Calculated properties

Hg3STe2 (P1)
functional: DFT-PBEsol
remark: doubtful: a label or description may not fit the structure that was computed
total energy minus that of the C2 configuration in which 38% of pairs are unlike: 0.252 meV atom⁻¹